Calculated properties

r2SCAN+rVV10 gives AlCdCuTe3 (space group #8) a vertical energy gap from the conduction band edge to the next band up of 0.98 eV, a minimum splitting between the top two valence bands near the VBM of 0.20 eV, an effective hole mass mh* along the direction of smallest mass of 0.19 m_e, an effective hole mass mh* along the direction of largest mass of 22.95 m_e, an energy separation between the VBM and the opposite-spin valence band edge of 0.00 eV and a splitting between the top two valence bands at the VBM of 0.25 eV.